Relaxed structures from a DFT study of the reaction B2H6(g) → BH3* + BH3(g) (dissociative adsorption) at two neighbouring rebonded atoms at a step's foot (bare Si and bare Si) on otherwise H-covered Si(001)-2×1 with rebonded SB steps

They can include metastable forms and reference structures, such as a clean host or a free molecule. Learned potentials proposed many of the starting structures, and made any amorphous part.

A slab (B2H96Si204), relaxed in r2SCAN+rVV10 with the first 128 atoms held:
302
Lattice="15.3748 0 0 0 30.7495 0 0 0 25" pbc="T T F"
H 1.922 0.789 6
H 5.766 0.789 6
H 9.609 0.789 6
H 13.453 0.789 6
H 1.922 3.055 6
H 5.766 3.055 6
H 9.609 3.055 6
H 13.453 3.055 6
H 1.922 4.633 6
H 5.766 4.633 6
H 9.609 4.633 6
H 13.453 4.633 6
H 1.922 6.899 6
H 5.766 6.899 6
H 9.609 6.899 6
H 13.453 6.899 6
H 1.922 8.476 6
H 5.766 8.476 6
H 9.609 8.476 6
H 13.453 8.476 6
H 1.922 10.742 6
H 5.766 10.742 6
H 9.609 10.742 6
H 13.453 10.742 6
H 1.922 12.32 6
H 5.766 12.32 6
H 9.609 12.32 6
H 13.453 12.32 6
H 1.922 14.586 6
H 5.766 14.586 6
H 9.609 14.586 6
H 13.453 14.586 6
H 1.922 16.164 6
H 5.766 16.164 6
H 9.609 16.164 6
H 13.453 16.164 6
H 1.922 18.43 6
H 5.766 18.43 6
H 9.609 18.43 6
H 13.453 18.43 6
H 1.922 20.007 6
H 5.766 20.007 6
H 9.609 20.007 6
H 13.453 20.007 6
H 1.922 22.273 6
H 5.766 22.273 6
H 9.609 22.273 6
H 13.453 22.273 6
H 1.922 23.851 6
H 5.766 23.851 6
H 9.609 23.851 6
H 13.453 23.851 6
H 1.922 26.117 6
H 5.766 26.117 6
H 9.609 26.117 6
H 13.453 26.117 6
H 1.922 27.695 6
H 5.766 27.695 6
H 9.609 27.695 6
H 13.453 27.695 6
H 1.922 29.961 6
H 5.766 29.961 6
H 9.609 29.961 6
H 13.453 29.961 6
Si 1.922 1.922 6.968
Si 5.766 1.922 6.968
Si 9.609 1.922 6.968
Si 13.453 1.922 6.968
Si 1.922 5.766 6.968
Si 5.766 5.766 6.968
Si 9.609 5.766 6.968
Si 13.453 5.766 6.968
Si 1.922 9.609 6.968
Si 5.766 9.609 6.968
Si 9.609 9.609 6.968
Si 13.453 9.609 6.968
Si 1.922 13.453 6.968
Si 5.766 13.453 6.968
Si 9.609 13.453 6.968
Si 13.453 13.453 6.968
Si 1.922 17.297 6.968
Si 5.766 17.297 6.968
Si 9.609 17.297 6.968
Si 13.453 17.297 6.968
Si 1.922 21.14 6.968
Si 5.766 21.14 6.968
Si 9.609 21.14 6.968
Si 13.453 21.14 6.968
Si 1.922 24.984 6.968
Si 5.766 24.984 6.968
Si 9.609 24.984 6.968
Si 13.453 24.984 6.968
Si 1.922 28.828 6.968
Si 5.766 28.828 6.968
Si 9.609 28.828 6.968
Si 13.453 28.828 6.968
Si 0 1.922 8.327
Si 3.844 1.922 8.327
Si 7.687 1.922 8.327
Si 11.531 1.922 8.327
Si 0 5.766 8.327
Si 3.844 5.766 8.327
Si 7.687 5.766 8.327
Si 11.531 5.766 8.327
Si 0 9.609 8.327
Si 3.844 9.609 8.327
Si 7.687 9.609 8.327
Si 11.531 9.609 8.327
Si 0 13.453 8.327
Si 3.844 13.453 8.327
Si 7.687 13.453 8.327
Si 11.531 13.453 8.327
Si 0 17.297 8.327
Si 3.844 17.297 8.327
Si 7.687 17.297 8.327
Si 11.531 17.297 8.327
Si 0 21.14 8.327
Si 3.844 21.14 8.327
Si 7.687 21.14 8.327
Si 11.531 21.14 8.327
Si 0 24.984 8.327
Si 3.844 24.984 8.327
Si 7.687 24.984 8.327
Si 11.531 24.984 8.327
Si 0 28.828 8.327
Si 3.844 28.828 8.327
Si 7.687 28.828 8.327
Si 11.531 28.828 8.327
Si 0.001 3.844 9.63
Si 3.844 3.844 9.63
Si 7.687 3.844 9.63
Si 11.53 3.844 9.63
Si 3.872 11.524 9.624
Si 7.65 11.53 9.607
Si 11.559 11.53 9.606
Si 15.353 11.521 9.625
Si 3.863 26.911 9.616
Si 7.668 26.911 9.616
Si 11.551 26.911 9.616
Si 15.355 26.911 9.616
Si 3.872 15.379 9.671
Si 7.66 15.381 9.668
Si 11.555 15.381 9.668
Si 15.355 15.382 9.667
Si 3.877 19.218 9.711
Si 7.654 19.219 9.711
Si 11.563 19.218 9.711
Si 15.342 19.218 9.711
Si 3.869 23.056 9.669
Si 7.662 23.057 9.669
Si 11.556 23.057 9.669
Si 15.35 23.056 9.669
Si 0 7.719 9.796
Si 3.85 7.72 9.799
Si 7.677 7.715 9.791
Si 11.535 7.715 9.788
Si 3.846 30.719 9.794
Si 7.685 30.719 9.795
Si 11.533 30.719 9.795
Si 15.373 30.719 9.795
Si 9.606 11.534 10.822
Si 1.923 3.844 10.944
Si 5.766 3.845 10.946
Si 9.608 3.847 10.946
Si 13.453 3.841 10.943
Si 1.925 11.495 10.872
Si 9.607 15.392 10.95
Si 1.922 26.94 10.869
Si 9.609 26.941 10.869
Si 5.771 11.565 10.983
Si 13.442 11.572 10.976
Si 1.925 15.379 10.955
Si 1.923 19.218 11.006
Si 9.609 19.222 11.007
Si 1.922 23.056 10.953
Si 9.609 23.058 10.953
Si 5.766 26.857 10.958
Si 13.453 26.857 10.958
Si 5.768 15.419 11.08
Si 13.457 15.435 11.065
Si 5.766 23.008 11.073
Si 13.453 23.009 11.073
Si 9.609 7.75 11.211
Si 1.923 7.758 11.237
Si 13.45 7.767 11.245
Si 5.766 19.216 11.174
Si 13.453 19.219 11.174
Si 1.922 30.679 11.234
Si 5.766 30.659 11.245
Si 9.609 30.68 11.234
Si 13.453 30.659 11.245
Si 5.768 7.785 11.26
Si 1.93 13.392 12.165
Si 9.592 13.406 12.152
Si 1.922 25.043 12.161
Si 9.609 25.044 12.161
Si 13.468 13.48 12.331
Si 1.924 17.268 12.304
Si 9.607 17.274 12.306
Si 1.922 21.167 12.304
Si 9.609 21.17 12.304
Si 5.766 24.966 12.338
Si 13.453 24.967 12.338
Si 1.923 2.009 12.428
Si 5.766 2.004 12.426
Si 9.608 2.011 12.428
Si 13.452 2.003 12.428
Si 1.923 5.677 12.43
Si 5.766 5.685 12.427
Si 9.606 5.682 12.431
Si 13.453 5.677 12.429
Si 9.545 9.867 12.427
Si 5.78 13.462 12.352
Si 1.925 9.848 12.53
Si 1.922 28.588 12.525
Si 9.609 28.589 12.526
Si 5.802 9.875 12.606
Si 13.452 9.855 12.592
Si 5.767 17.27 12.556
Si 13.455 17.273 12.557
Si 5.766 21.163 12.555
Si 13.453 21.165 12.556
Si 5.765 28.557 12.559
Si 13.453 28.557 12.56
Si 11.472 13.182 13.536
Si -0.001 2.637 13.642
Si 3.846 2.638 13.642
Si 7.686 2.64 13.642
Si 11.531 2.64 13.642
Si 0 5.048 13.643
Si 3.847 5.049 13.643
Si 7.684 5.051 13.646
Si 11.53 5.052 13.642
Si 11.432 10.704 13.596
Si 0.068 13.138 13.571
Si 3.789 13.129 13.573
Si 7.76 13.098 13.586
Si 0.063 25.303 13.567
Si 3.781 25.303 13.567
Si 7.75 25.303 13.567
Si 11.469 25.304 13.567
Si 3.827 10.627 13.748
Si 0.024 27.802 13.736
Si 3.82 27.802 13.736
Si 7.711 27.802 13.736
Si 11.507 27.802 13.737
Si 0.029 10.641 13.75
Si 7.755 10.585 13.834
Si 0.118 17.182 13.804
Si 3.73 17.179 13.804
Si 7.802 17.176 13.807
Si 11.415 17.184 13.803
Si 0.116 21.256 13.804
Si 3.729 21.256 13.803
Si 7.803 21.255 13.804
Si 11.415 21.257 13.804
Si 0.716 15.071 14.904
Si 3.137 15.066 14.902
Si 8.39 15.054 14.897
Si 10.808 15.077 14.907
Si 0.712 23.37 14.9
Si 3.133 23.369 14.9
Si 8.398 23.369 14.901
Si 10.819 23.37 14.901
H -0.001 2.111 15.04
H 3.844 2.111 15.039
H 7.687 2.112 15.038
H 11.531 2.115 15.04
H 3.844 5.575 15.041
H 7.686 5.572 15.045
H 11.532 5.58 15.039
H 15.373 5.575 15.04
Si 0.716 19.219 14.981
Si 3.131 19.218 14.98
Si 8.4 19.216 14.981
Si 10.815 19.22 14.981
H 11.325 10.091 15.104
H 0.04 28.293 15.146
H 3.804 28.293 15.146
H 7.727 28.293 15.146
H 11.492 28.293 15.146
H 3.784 10.146 15.16
H 0.047 10.152 15.16
H 9.571 9.424 15.543
H 8.008 8.564 15.623
B 8.263 9.743 15.606
H 9.966 11.566 15.724
B 10.268 10.432 15.918
H 0.228 15.069 16.316
H 3.618 15.07 16.316
H 7.915 15.064 16.313
H 11.312 15.054 16.312
H 0.228 23.369 16.314
H 3.617 23.369 16.313
H 7.914 23.37 16.314
H 11.304 23.37 16.314
H 0.222 19.218 16.39
H 3.623 19.219 16.39
H 7.909 19.219 16.392
H 11.31 19.219 16.391
H 8.014 10.332 16.618
H 10.82 10.137 16.935

A slab (B2H96Si204), relaxed in r2SCAN+rVV10 with the first 128 atoms held:
302
Lattice="15.3748 0 0 0 30.7495 0 0 0 25" pbc="T T F"
H 1.922 0.789 6
H 5.766 0.789 6
H 9.609 0.789 6
H 13.453 0.789 6
H 1.922 3.055 6
H 5.766 3.055 6
H 9.609 3.055 6
H 13.453 3.055 6
H 1.922 4.633 6
H 5.766 4.633 6
H 9.609 4.633 6
H 13.453 4.633 6
H 1.922 6.899 6
H 5.766 6.899 6
H 9.609 6.899 6
H 13.453 6.899 6
H 1.922 8.476 6
H 5.766 8.476 6
H 9.609 8.476 6
H 13.453 8.476 6
H 1.922 10.742 6
H 5.766 10.742 6
H 9.609 10.742 6
H 13.453 10.742 6
H 1.922 12.32 6
H 5.766 12.32 6
H 9.609 12.32 6
H 13.453 12.32 6
H 1.922 14.586 6
H 5.766 14.586 6
H 9.609 14.586 6
H 13.453 14.586 6
H 1.922 16.164 6
H 5.766 16.164 6
H 9.609 16.164 6
H 13.453 16.164 6
H 1.922 18.43 6
H 5.766 18.43 6
H 9.609 18.43 6
H 13.453 18.43 6
H 1.922 20.007 6
H 5.766 20.007 6
H 9.609 20.007 6
H 13.453 20.007 6
H 1.922 22.273 6
H 5.766 22.273 6
H 9.609 22.273 6
H 13.453 22.273 6
H 1.922 23.851 6
H 5.766 23.851 6
H 9.609 23.851 6
H 13.453 23.851 6
H 1.922 26.117 6
H 5.766 26.117 6
H 9.609 26.117 6
H 13.453 26.117 6
H 1.922 27.695 6
H 5.766 27.695 6
H 9.609 27.695 6
H 13.453 27.695 6
H 1.922 29.961 6
H 5.766 29.961 6
H 9.609 29.961 6
H 13.453 29.961 6
Si 1.922 1.922 6.968
Si 5.766 1.922 6.968
Si 9.609 1.922 6.968
Si 13.453 1.922 6.968
Si 1.922 5.766 6.968
Si 5.766 5.766 6.968
Si 9.609 5.766 6.968
Si 13.453 5.766 6.968
Si 1.922 9.609 6.968
Si 5.766 9.609 6.968
Si 9.609 9.609 6.968
Si 13.453 9.609 6.968
Si 1.922 13.453 6.968
Si 5.766 13.453 6.968
Si 9.609 13.453 6.968
Si 13.453 13.453 6.968
Si 1.922 17.297 6.968
Si 5.766 17.297 6.968
Si 9.609 17.297 6.968
Si 13.453 17.297 6.968
Si 1.922 21.14 6.968
Si 5.766 21.14 6.968
Si 9.609 21.14 6.968
Si 13.453 21.14 6.968
Si 1.922 24.984 6.968
Si 5.766 24.984 6.968
Si 9.609 24.984 6.968
Si 13.453 24.984 6.968
Si 1.922 28.828 6.968
Si 5.766 28.828 6.968
Si 9.609 28.828 6.968
Si 13.453 28.828 6.968
Si 0 1.922 8.327
Si 3.844 1.922 8.327
Si 7.687 1.922 8.327
Si 11.531 1.922 8.327
Si 0 5.766 8.327
Si 3.844 5.766 8.327
Si 7.687 5.766 8.327
Si 11.531 5.766 8.327
Si 0 9.609 8.327
Si 3.844 9.609 8.327
Si 7.687 9.609 8.327
Si 11.531 9.609 8.327
Si 0 13.453 8.327
Si 3.844 13.453 8.327
Si 7.687 13.453 8.327
Si 11.531 13.453 8.327
Si 0 17.297 8.327
Si 3.844 17.297 8.327
Si 7.687 17.297 8.327
Si 11.531 17.297 8.327
Si 0 21.14 8.327
Si 3.844 21.14 8.327
Si 7.687 21.14 8.327
Si 11.531 21.14 8.327
Si 0 24.984 8.327
Si 3.844 24.984 8.327
Si 7.687 24.984 8.327
Si 11.531 24.984 8.327
Si 0 28.828 8.327
Si 3.844 28.828 8.327
Si 7.687 28.828 8.327
Si 11.531 28.828 8.327
Si 0.001 3.844 9.63
Si 3.844 3.844 9.63
Si 7.688 3.844 9.63
Si 11.531 3.844 9.63
Si 3.863 11.527 9.613
Si 7.669 11.525 9.62
Si 11.545 11.525 9.62
Si 15.356 11.527 9.614
Si 3.863 26.911 9.616
Si 7.668 26.911 9.616
Si 11.551 26.911 9.616
Si 15.355 26.911 9.616
Si 3.868 15.381 9.667
Si 7.662 15.381 9.669
Si 11.557 15.381 9.668
Si 15.351 15.381 9.668
Si 3.876 19.218 9.711
Si 7.654 19.219 9.71
Si 11.564 19.219 9.711
Si 15.342 19.218 9.711
Si 3.869 23.057 9.669
Si 7.662 23.057 9.669
Si 11.556 23.057 9.669
Si 15.35 23.057 9.669
Si 0 7.717 9.793
Si 3.845 7.717 9.793
Si 7.686 7.717 9.794
Si 11.533 7.717 9.794
Si -0.001 30.718 9.794
Si 3.846 30.719 9.795
Si 7.685 30.719 9.794
Si 11.533 30.719 9.794
Si 1.922 3.844 10.945
Si 5.767 3.843 10.945
Si 9.609 3.844 10.946
Si 13.454 3.842 10.944
Si 1.923 11.497 10.866
Si 9.606 11.493 10.887
Si 1.922 26.94 10.869
Si 9.609 26.94 10.869
Si 5.766 11.579 10.957
Si 13.451 11.58 10.956
Si 1.922 15.381 10.953
Si 9.61 15.386 10.951
Si 1.922 19.218 11.006
Si 9.609 19.22 11.005
Si 1.922 23.056 10.953
Si 9.609 23.057 10.952
Si 5.766 26.857 10.958
Si 13.453 26.857 10.958
Si 5.764 15.43 11.072
Si 13.454 15.43 11.072
Si 5.765 23.009 11.073
Si 13.453 23.009 11.073
Si 1.923 7.757 11.234
Si 5.765 7.775 11.242
Si 9.61 7.752 11.235
Si 13.454 7.771 11.241
Si 5.765 19.219 11.174
Si 13.453 19.219 11.174
Si 1.922 30.679 11.234
Si 5.766 30.659 11.245
Si 9.609 30.678 11.233
Si 13.454 30.658 11.244
Si 1.923 13.393 12.159
Si 9.608 13.401 12.161
Si 1.922 25.043 12.161
Si 9.609 25.044 12.161
Si 5.76 13.471 12.335
Si 13.46 13.472 12.335
Si 1.922 17.269 12.304
Si 9.609 17.272 12.304
Si 1.922 21.168 12.304
Si 9.609 21.169 12.304
Si 5.766 24.967 12.338
Si 13.453 24.966 12.338
Si 1.922 2.01 12.429
Si 5.767 2.003 12.427
Si 9.609 2.008 12.427
Si 13.455 2 12.424
Si 1.922 5.677 12.429
Si 5.767 5.683 12.427
Si 9.612 5.675 12.434
Si 13.454 5.681 12.427
Si 1.924 9.849 12.521
Si 9.604 9.827 12.541
Si 1.922 28.588 12.525
Si 9.609 28.588 12.525
Si 5.764 9.872 12.553
Si 13.461 9.869 12.55
Si 5.765 17.273 12.556
Si 13.454 17.273 12.556
Si 5.765 21.165 12.556
Si 13.453 21.165 12.556
Si 5.766 28.558 12.559
Si 13.453 28.557 12.559
Si -0.001 2.637 13.642
Si 3.846 2.638 13.642
Si 7.687 2.638 13.642
Si 11.535 2.631 13.638
Si -0.001 5.049 13.643
Si 3.846 5.049 13.642
Si 7.688 5.05 13.644
Si 11.536 5.04 13.643
Si 0.065 13.131 13.567
Si 3.78 13.131 13.567
Si 7.747 13.148 13.561
Si 11.472 13.153 13.559
Si 0.063 25.303 13.567
Si 3.781 25.303 13.567
Si 7.75 25.304 13.567
Si 11.469 25.304 13.567
Si 0.027 10.633 13.732
Si 3.821 10.631 13.734
Si 7.704 10.644 13.707
Si 11.514 10.652 13.679
Si 0.024 27.802 13.736
Si 3.82 27.802 13.736
Si 7.711 27.802 13.736
Si 11.507 27.802 13.736
Si 0.116 17.18 13.804
Si 3.728 17.18 13.804
Si 7.802 17.184 13.804
Si 11.416 17.185 13.804
Si 0.116 21.256 13.804
Si 3.728 21.256 13.804
Si 7.803 21.258 13.803
Si 11.416 21.258 13.803
Si 0.712 15.066 14.9
Si 3.132 15.066 14.9
Si 8.397 15.072 14.903
Si 10.818 15.075 14.904
Si 0.712 23.369 14.9
Si 3.132 23.369 14.9
Si 8.399 23.371 14.9
Si 10.819 23.371 14.9
H -0.001 2.11 15.039
H 3.845 2.112 15.039
H 7.688 2.111 15.04
H 11.534 2.104 15.036
H 3.846 5.575 15.04
H 7.687 5.575 15.043
H 11.541 5.55 15.045
H 15.372 5.575 15.04
Si 0.715 19.218 14.981
Si 3.129 19.218 14.98
Si 8.402 19.221 14.981
Si 10.816 19.222 14.981
H 10.138 7.9 15.078
H 0.043 10.141 15.141
H 3.804 10.141 15.143
H 0.039 28.293 15.146
H 3.804 28.293 15.146
H 7.727 28.293 15.146
H 11.492 28.294 15.145
B 10.312 8.565 16.052
H 9.813 9.639 16.171
H 11.6 8.63 16.309
H 0.227 15.065 16.313
H 3.616 15.066 16.313
H 7.911 15.071 16.316
H 11.306 15.073 16.316
H 0.227 23.369 16.314
H 3.616 23.369 16.314
H 7.914 23.37 16.314
H 11.304 23.37 16.314
H 0.221 19.218 16.391
H 3.623 19.218 16.39
H 7.908 19.221 16.391
H 11.31 19.221 16.391
H 9.998 7.831 17.107
H 11.767 6.852 17.284
B 11.274 7.93 17.376
H 11.419 8.608 18.34

A slab (B2H96Si204), relaxed in r2SCAN+rVV10 with the first 128 atoms held:
302
Lattice="15.3748 0 0 0 30.7495 0 0 0 25" pbc="T T F"
H 1.922 0.789 6
H 5.766 0.789 6
H 9.609 0.789 6
H 13.453 0.789 6
H 1.922 3.055 6
H 5.766 3.055 6
H 9.609 3.055 6
H 13.453 3.055 6
H 1.922 4.633 6
H 5.766 4.633 6
H 9.609 4.633 6
H 13.453 4.633 6
H 1.922 6.899 6
H 5.766 6.899 6
H 9.609 6.899 6
H 13.453 6.899 6
H 1.922 8.476 6
H 5.766 8.476 6
H 9.609 8.476 6
H 13.453 8.476 6
H 1.922 10.742 6
H 5.766 10.742 6
H 9.609 10.742 6
H 13.453 10.742 6
H 1.922 12.32 6
H 5.766 12.32 6
H 9.609 12.32 6
H 13.453 12.32 6
H 1.922 14.586 6
H 5.766 14.586 6
H 9.609 14.586 6
H 13.453 14.586 6
H 1.922 16.164 6
H 5.766 16.164 6
H 9.609 16.164 6
H 13.453 16.164 6
H 1.922 18.43 6
H 5.766 18.43 6
H 9.609 18.43 6
H 13.453 18.43 6
H 1.922 20.007 6
H 5.766 20.007 6
H 9.609 20.007 6
H 13.453 20.007 6
H 1.922 22.273 6
H 5.766 22.273 6
H 9.609 22.273 6
H 13.453 22.273 6
H 1.922 23.851 6
H 5.766 23.851 6
H 9.609 23.851 6
H 13.453 23.851 6
H 1.922 26.117 6
H 5.766 26.117 6
H 9.609 26.117 6
H 13.453 26.117 6
H 1.922 27.695 6
H 5.766 27.695 6
H 9.609 27.695 6
H 13.453 27.695 6
H 1.922 29.961 6
H 5.766 29.961 6
H 9.609 29.961 6
H 13.453 29.961 6
Si 1.922 1.922 6.968
Si 5.766 1.922 6.968
Si 9.609 1.922 6.968
Si 13.453 1.922 6.968
Si 1.922 5.766 6.968
Si 5.766 5.766 6.968
Si 9.609 5.766 6.968
Si 13.453 5.766 6.968
Si 1.922 9.609 6.968
Si 5.766 9.609 6.968
Si 9.609 9.609 6.968
Si 13.453 9.609 6.968
Si 1.922 13.453 6.968
Si 5.766 13.453 6.968
Si 9.609 13.453 6.968
Si 13.453 13.453 6.968
Si 1.922 17.297 6.968
Si 5.766 17.297 6.968
Si 9.609 17.297 6.968
Si 13.453 17.297 6.968
Si 1.922 21.14 6.968
Si 5.766 21.14 6.968
Si 9.609 21.14 6.968
Si 13.453 21.14 6.968
Si 1.922 24.984 6.968
Si 5.766 24.984 6.968
Si 9.609 24.984 6.968
Si 13.453 24.984 6.968
Si 1.922 28.828 6.968
Si 5.766 28.828 6.968
Si 9.609 28.828 6.968
Si 13.453 28.828 6.968
Si 0 1.922 8.327
Si 3.844 1.922 8.327
Si 7.687 1.922 8.327
Si 11.531 1.922 8.327
Si 0 5.766 8.327
Si 3.844 5.766 8.327
Si 7.687 5.766 8.327
Si 11.531 5.766 8.327
Si 0 9.609 8.327
Si 3.844 9.609 8.327
Si 7.687 9.609 8.327
Si 11.531 9.609 8.327
Si 0 13.453 8.327
Si 3.844 13.453 8.327
Si 7.687 13.453 8.327
Si 11.531 13.453 8.327
Si 0 17.297 8.327
Si 3.844 17.297 8.327
Si 7.687 17.297 8.327
Si 11.531 17.297 8.327
Si 0 21.14 8.327
Si 3.844 21.14 8.327
Si 7.687 21.14 8.327
Si 11.531 21.14 8.327
Si 0 24.984 8.327
Si 3.844 24.984 8.327
Si 7.687 24.984 8.327
Si 11.531 24.984 8.327
Si 0 28.828 8.327
Si 3.844 28.828 8.327
Si 7.687 28.828 8.327
Si 11.531 28.828 8.327
Si 0 3.844 9.63
Si 3.843 3.843 9.63
Si 7.688 3.844 9.63
Si 11.53 3.844 9.63
Si 3.863 11.527 9.614
Si 7.67 11.525 9.621
Si 11.548 11.525 9.621
Si 15.357 11.527 9.613
Si 3.863 26.911 9.616
Si 7.668 26.911 9.616
Si 11.551 26.911 9.616
Si 15.355 26.911 9.616
Si 3.868 15.381 9.668
Si 7.661 15.381 9.668
Si 11.557 15.381 9.668
Si 15.351 15.381 9.667
Si 3.877 19.218 9.711
Si 7.654 19.218 9.711
Si 11.564 19.218 9.711
Si 15.342 19.218 9.711
Si 3.868 23.056 9.669
Si 7.662 23.057 9.669
Si 11.556 23.057 9.669
Si 15.35 23.056 9.669
Si 0 7.717 9.793
Si 3.844 7.717 9.793
Si 7.684 7.717 9.794
Si 11.533 7.717 9.794
Si 3.845 30.719 9.794
Si 7.685 30.719 9.795
Si 11.533 30.719 9.795
Si 15.373 30.719 9.795
Si 1.922 3.843 10.944
Si 5.765 3.842 10.944
Si 9.609 3.843 10.946
Si 13.452 3.843 10.945
Si 1.923 11.497 10.867
Si 9.608 11.496 10.887
Si 1.922 26.94 10.869
Si 9.609 26.94 10.869
Si 5.767 11.579 10.959
Si 13.452 11.58 10.956
Si 1.922 15.38 10.953
Si 9.609 15.386 10.95
Si 1.922 19.218 11.006
Si 9.609 19.22 11.006
Si 1.922 23.056 10.953
Si 9.609 23.057 10.952
Si 5.766 26.857 10.958
Si 13.453 26.857 10.958
Si 5.764 15.429 11.072
Si 13.455 15.43 11.071
Si 5.765 23.009 11.073
Si 13.453 23.009 11.073
Si 9.609 7.749 11.232
Si 1.922 7.757 11.234
Si 5.765 7.774 11.242
Si 13.454 7.773 11.241
Si 5.766 19.218 11.174
Si 13.453 19.219 11.174
Si 1.922 30.679 11.234
Si 5.765 30.659 11.245
Si 9.609 30.679 11.234
Si 13.453 30.659 11.245
Si 1.923 13.392 12.16
Si 9.608 13.403 12.163
Si 1.922 25.043 12.161
Si 9.609 25.044 12.161
Si 5.761 13.47 12.337
Si 13.46 13.472 12.334
Si 1.922 17.269 12.304
Si 9.609 17.271 12.305
Si 1.922 21.168 12.304
Si 9.609 21.169 12.304
Si 5.766 24.966 12.338
Si 13.453 24.967 12.338
Si 1.922 2.009 12.428
Si 5.765 2.002 12.426
Si 9.609 2.009 12.43
Si 13.452 2.003 12.427
Si 1.922 5.677 12.429
Si 5.765 5.682 12.426
Si 9.608 5.675 12.434
Si 13.452 5.683 12.428
Si 1.923 9.849 12.524
Si 9.607 9.824 12.539
Si 1.922 28.588 12.525
Si 9.609 28.588 12.525
Si 5.762 9.87 12.555
Si 13.461 9.87 12.55
Si 5.765 17.272 12.556
Si 13.454 17.273 12.556
Si 5.766 21.165 12.556
Si 13.453 21.165 12.556
Si 5.765 28.557 12.559
Si 13.453 28.558 12.559
Si 3.845 2.638 13.641
Si 7.685 2.637 13.642
Si 11.532 2.639 13.643
Si 15.373 2.638 13.642
Si 3.845 5.049 13.642
Si 7.682 5.048 13.645
Si 15.373 5.049 13.642
Si 11.533 5.051 13.646
Si 0.065 13.131 13.568
Si 3.78 13.13 13.569
Si 7.748 13.148 13.563
Si 11.473 13.154 13.558
Si 0.062 25.303 13.567
Si 3.781 25.303 13.567
Si 7.75 25.304 13.567
Si 11.469 25.304 13.567
Si 0.025 10.632 13.735
Si 3.82 10.631 13.736
Si 7.704 10.643 13.703
Si 11.517 10.656 13.68
Si 0.024 27.802 13.736
Si 3.82 27.802 13.736
Si 7.711 27.802 13.736
Si 11.507 27.802 13.736
Si 0.116 17.18 13.804
Si 3.728 17.18 13.804
Si 7.803 17.182 13.805
Si 11.416 17.183 13.804
Si 0.116 21.256 13.804
Si 3.728 21.256 13.804
Si 7.803 21.257 13.803
Si 11.416 21.258 13.803
Si 0.712 15.066 14.901
Si 3.132 15.066 14.901
Si 8.399 15.071 14.906
Si 10.82 15.073 14.906
Si 0.712 23.369 14.9
Si 3.132 23.369 14.9
Si 8.399 23.37 14.9
Si 10.82 23.37 14.901
H 0 2.111 15.039
H 3.844 2.111 15.039
H 7.685 2.109 15.039
H 11.532 2.111 15.04
H -0.001 5.575 15.04
H 3.844 5.575 15.039
H 7.677 5.571 15.043
H 11.535 5.578 15.043
Si 0.715 19.218 14.98
Si 3.129 19.218 14.98
Si 8.402 19.22 14.981
Si 10.817 19.221 14.981
H 0.037 10.141 15.144
H 3.804 10.141 15.146
H 0.04 28.293 15.146
H 3.804 28.293 15.146
H 7.727 28.293 15.146
H 11.491 28.293 15.146
H 9.916 9.063 15.69
H 0.227 15.066 16.314
H 3.616 15.067 16.314
H 7.913 15.072 16.319
H 11.309 15.071 16.317
H 0.227 23.369 16.314
H 3.616 23.369 16.314
H 7.915 23.37 16.314
H 11.304 23.37 16.314
H 0.221 19.218 16.39
H 3.623 19.218 16.39
H 7.909 19.22 16.391
H 11.31 19.22 16.391
H 9.477 7.253 16.503
B 9.275 8.417 16.64
H 11.747 9.06 16.623
H 8.175 8.86 16.73
B 10.649 9.513 16.686
H 10.451 10.678 16.828
H 9.991 8.863 17.638
